Calculated properties

When the (010) surface of SbGaS2Te in Cc (18.6 Å film) is calculated with HSE06 (remark: doubtful: it includes the strain energy of another functional's geometry), the specific surface energy is 0.04 J/m².